DFT results

HSE06 ΔSCF on r²SCAN geometries predicts that an O interstitial adjacent to a substitutional Al atom in diamond-cubic Ge (space group Fd-3m) (at the measured lattice, charge -1, atom: Ge with 1 O at 1.76 Å and 3 Ge at 2.42 to 2.43 Å, 1.8 Å from the defect) (remark: such values missed their lab check; one k-point can split like atoms by about 0.3 eV; it made Ge-O's shifts about four times too small) has a Ge 2p BE shift vs. pristine crystal of -0.11 eV.